Crystal & Case & Method & Remark & ε∞ (mean) \\
\hline
tetragonal HfO2:Si,Ti (P42/nmc, 3.12% Si and 3.12% Ti relative to all cations) & unstressed, disorder represented by a single Hf30SiTiO64 quasirandom cell & HSE06 & not checked against measurements; the tetragonal cell is distorted, and is tetragonal only on average & 4.43 \\
tetragonal (P42/nmc) phase of ZrO2 doped with Y on 6.25% of cation sites, with 1.56% of the O sites vacant for charge compensation & in-plane lattice fixed to the polar phase's (001) plane at 0% biaxial strain, most stable orientation of this phase, one Zr30Y2O63 special quasirandom structure & PBEsol & not checked against measurements & 5.46 \\